Calculated properties

- interstitial O in amorphous InGaZnO4, at a site where it rests at charge 0 as a peroxide ion, with O bonded to Ga at 1.94 Å, In at 2.21 Å, and O bonded to In at 2.10 Å, Zn at 2.17 Å: DFT (r2SCAN) (remark: a learned potential made the glass; not checked against measurements, and a related check on crystals missed; a single hole may be bound too weakly; one site in one model) transition level ε(0/−) measured down from the CBM 1.25 eV, transition level ε(−/2−) measured down from the CBM 0.88 eV, transition level ε(0/−) measured from the VBM 0.00 eV, transition level ε(−/2−) measured from the VBM 0.38 eV